DFT results

With r²SCAN+rVV10, we obtain for Li3Y3NpTe8 in R-3m a mean electron mass of 4.30 electron masses. Calculations on Nb2S11Tl4 in P-1 with r²SCAN+rVV10 yield a mean electron mass of 4.60 electron masses. Calculations on Cs2Pb2S3 in P21/c with r²SCAN+rVV10 yield a mean electron mass of 0.45 electron masses. Calculations on F5NaORb2Sn in I4mm with DFT-r2SCAN yield a mean electron mass of 0.59 electron masses. With r²SCAN+rVV10, we obtain for CaCl4Ge in C2 a mean electron mass of 0.85 electron masses. With r²SCAN+rVV10, we obtain for C11H6ClMnO4S in P-1 a mean electron mass of 13.00 electron masses. With r²SCAN+rVV10, we obtain for As2Rb8Te in Immm a mean electron mass of 0.22 electron masses. With r²SCAN+rVV10, we obtain for boron(III) chloride in P63/m a mean electron mass of 2.50 electron masses. With r²SCAN+rVV10, we obtain for C14H24Br3CoN4 in P-1 a mean electron mass of 4.90 electron masses. With r²SCAN+rVV10, we obtain for Cs2Se3 in Cmc21 a mean electron mass of 0.52 electron masses. Calculations on K2O12PtTe3 in R-3m with DFT-r2SCAN yield a mean electron mass of 0.59 electron masses. Calculations on dicesium sodium ferricyanide in P21/c with DFT-r2SCAN yield a mean electron mass of 29.00 electron masses. With DFT-r2SCAN, we obtain for Cs2RhAgH6 in P-3m1 a mean electron mass of 1.70 electron masses. With r²SCAN+rVV10, we obtain for C10H14N3O8P in P-1 a mean electron mass of 43.00 electron masses. Calculations on C16H28Cu4I4N4O2S2 in P-1 with r²SCAN+rVV10 yield a mean electron mass of 2.20 electron masses. Calculations on BaO12Ti6 in C2/m with r²SCAN+U yield a mean electron mass of 7.30 electron masses. With DFT-r2SCAN, we obtain for C4CsKN4Ni in C2/c a mean electron mass of 7.40 electron masses. Calculations on Na2O9S2V in P212121 with r²SCAN+U yield a mean electron mass of 14.00 electron masses. Calculations on Al2B28Sr in P1 with DFT-r2SCAN yield a mean electron mass of 1.00 electron masses. With r²SCAN+rVV10, we obtain for Be2H8Rb2Sr in R-3m a mean electron mass of 0.74 electron masses. Calculations on CeFeO6Pb2 in R3 with r²SCAN+U yield a mean electron mass of 4.30 electron masses. Calculations on CsCuF6Ga in Imma with DFT-r2SCAN yield a mean electron mass of 12.00 electron masses. Calculations on BiFrO8S2 in R-3 with DFT-r2SCAN yield a mean electron mass of 0.95 electron masses. With r²SCAN+rVV10, we obtain for I2Te2U in C2/m a mean electron mass of 8.30 electron masses. With r²SCAN+rVV10, we obtain for Rb2SbBrCl6 in P-1 a mean electron mass of 0.58 electron masses. With DFT-r2SCAN, we obtain for La3NaS7Si in P63 a mean electron mass of 1.20 electron masses. Calculations on CaAgAsO4 in Cmcm with DFT-r2SCAN yield a mean electron mass of 0.39 electron masses. Calculations on C19H17NS in P-1 with r²SCAN+rVV10 yield a mean electron mass of 3.00 electron masses. With r²SCAN+rVV10, we obtain for Ag2Ba2CeS5 in C2/m a mean electron mass of 17.00 electron masses. Calculations on BaCl6Mg2 in P-31m with r²SCAN+rVV10 yield a mean electron mass of 0.45 electron masses. With r²SCAN+U, we obtain for Ba3Fe2O6 in I4/mmm a mean electron mass of 1.20 electron masses. With DFT-r2SCAN, we obtain for AcIrLiO5 in C2/c a mean electron mass of 2.30 electron masses.